compound, symmetry, case, method, remark, "nonradiative electron capture barrier in the Marcus approximation, charge state +4 before capture [eV]"
monoclinic ZrO2, #14, "As substituting for O, O sublattice position coordinated by 4 Zr atoms, mean separation 2.21 Å, total spin magnetization 1 μB (charge state +4), 0 μB (charge state +3)", HISS, "it has rearranged away from the named sites; one charge is never the lowest (negative U); such barriers missed their lab check, and real ones can be far lower", 2.47